Calculations on the reaction of ZrF3I with HI to form ZrF2I2 and HF in the gas phase with ωB97X-D3(BJ) yield an interatomic distance R(Zr-I) of the newly created bond in the first product of 2.66 Å, a first-product Mayer bond order for the newly created Zr–I bond of 1.14, a Hirshfeld charge of Zr in the first product of 0.70 e, a newly formed H–F bond distance in product 2 of 0.93 Å and a BO_Mayer(H–F) of the new bond in product 2 of 0.97.
With r²SCAN+rVV10//rev-vdW-DF2, we obtain for the reaction Mo(N(CH3)2)4* → Mo(N(CH3)2)3* + N(CH3)2* on Mo(321) precovered with 7.2 C per nm² (1.67 nm² cell) (remark: the same calculation in rev-vdW-DF2 missed its lab check on clean surfaces' barriers; the surface itself rearranges) a reverse activation energy relative to the separately adsorbed products of 2.93 eV and a transition-state energy referenced to the vapor-phase reactant of -4.79 eV.
Calculations on the (Au(Si) + Li(i)) complex in diamond cubic Si [Fd-3m, cubic] (charge -2, atom: Au with 4 Si at 2.33 to 2.40 Å and 1 Li at 2.40 Å, part of the defect) with PBEsol ΔSCF on r²SCAN geometries (remark: such values missed their lab check, which had only other elements; the reference defect: the ground state's spin is unsure; one k-point can split like atoms by about 0.3 eV; the frozen core may make Au's shifts too large; less sure, as charge may have moved towards the hole) yield an Au 4f core-level shift with respect to Au_Si in the -1 charge state of -0.73 eV.
With harmonic transition-state theory on optB88-vdW//rev-vdW-DF2, we obtain for the reaction Ir(EtCp)(chd)* → Ir(cyclo[C(CHCH3)CHCHCHCH])(chd)* + H* on Ir(211) precovered with 1.6 (EtCp) per nm² (1.82 nm² cell, chd: 1,3-cyclohexadiene) (remark: the same calculation in rev-vdW-DF2 missed its lab check on clean surfaces' barriers; may be too fast, as any rise to the separated fragments isn't counted) a log10 of the reactive sticking probability at 300 °C, assuming no blocking by the layer of 0.0.